{"compound": "NaPdPS4", "space_group": "I4/mcm, tetragonal", "method": "DFT (r2SCAN)", "static dielectric constant κ": 8.1}
{"compound": "Tl2MgCl4", "space_group": "I4/mmm", "method": "r²SCAN+rVV10", "atomic volume [Å3/atom]": 27.1}
{"compound": "AsPS3", "space_group": "P1, triclinic", "method": "derived from perturbation theory for the dielectric response (r²SCAN)", "Δn (in-plane)": 0.296}
{"compound": "CaPbTeO6", "space_group": "P312", "method": "hybrid DFT (HSE06)", "computed electronic band gap [eV]": 3.51}